* molybdenum ditelluride (MoTe₂), free-standing 2D crystal: PBE0@PBE calculated band gap 2.36 eV
* Hf₂SeS [Imm2]: LDA calculated band gap 0.00 eV
* cubic cesium lead fluoride [Pm3̄m]: PBEsol calculated band gap 2.82 eV
* SnHfSi₂O₈ [I4̄m2], (001) biaxial strain, ε∥ = -1.5%, ε⊥ = 0: PBE0@PBE calculated band gap 5.88 eV
* In2NSb [R3m], +0.75% uniaxial strain along [11-20]: PBEsol calculated band gap 0.00 eV
* Ni₂CoMgC [P4/mmm], shear strain of +3% between the [100] and [001] directions: LDA calculated band gap 0.00 eV
* Al₃InAs₄ [Pm], P = 0.5 GPa: LDA calculated band gap 1.09 eV
* Ag3In4Sn [Pm], +2% uniaxial strain along [001]: PBEsol calculated band gap 0.00 eV